Computed values

According to MACE-MPA-0 (machine-learned potential), EuY2O4I (space group P4/mmm) has an elastic constant C11 of 173.1 GPa, an elastic constant C12 of 59.01 GPa, an elastic constant C13 of 24.07 GPa, an elastic constant C33 of 95.26 GPa and an elastic constant C44 of -9.47 GPa.